r²SCAN predicts that Sr2Zn3O5 (Immm) has an elastic modulus c11 of 176 GPa, an elastic modulus c12 of 63.5 GPa, an elastic modulus c13 of 60.3 GPa, an elastic modulus c22 of 194 GPa, an elastic modulus c23 of 139 GPa and an elastic modulus c33 of 254 GPa.